## CaCr$_{2}$Se$_{4}$ (space group P2/m), neutral H at an interstitial site, 28-site supercell
PBEsol+DMFT results
largest lasting moment of a d shell in the paramagnet: 3.860 μB
largest instantaneous moment of a d shell: 3.982 μB

## RbCrC$_{2}$O$_{6}$ (space group R$\bar{3}$), neutral Cr monovacancy, 40-site supercell
PBEsol+DMFT results
largest lasting moment of a d shell in the paramagnet: 2.080 μB
largest instantaneous moment of a d shell: 2.418 μB

## Ta$_{2}$VFe (space group P4/mmm), (110) slab, film 4.3 angstroms in thickness
PBEsol+DMFT results
largest lasting moment of a d shell in the paramagnet: 0.504 μB
largest instantaneous moment of a d shell: 1.932 μB
mass enhancement of the quasiparticles: 1.262

## CaLa$_{2}$Ni$_{4}$Ga$_{2}$ (space group C2/m)
PBEsol+DMFT results
largest lasting moment of a d shell in the paramagnet: 0.056 μB
largest instantaneous moment of a d shell: 1.004 μB
mass enhancement of the quasiparticles: 1.187

## NbFe$_{4}$B$_{2}$, (100) slab, roughly 8 angstroms thick, using the ordered phase's crystallographic axes, outermost iron atoms replaced by osmium
PBEsol+DMFT results
largest lasting moment of a d shell in the paramagnet: 0.481 μB
largest instantaneous moment of a d shell: 1.820 μB
mass enhancement of the quasiparticles: 1.307

## TaRhCo4 (space group F-43m)
PBEsol+DMFT results
largest lasting moment of a d shell in the paramagnet: 0.596 μB
largest instantaneous moment of a d shell: 1.548 μB

## Hf$_{3}$Zr$_{2}$V$_{3}$N$_{8}$ (space group R3m)
PBEsol+DMFT results
largest lasting moment of a d shell in the paramagnet: 1.916 μB
largest instantaneous moment of a d shell: 2.417 μB

## CaFeIrP$_{2}$ (space group I$\bar{4}$m2), neutral Ir monovacancy, 25-site supercell
PBEsol+DMFT results
largest lasting moment of a d shell in the paramagnet: 0.299 μB
largest instantaneous moment of a d shell: 1.704 μB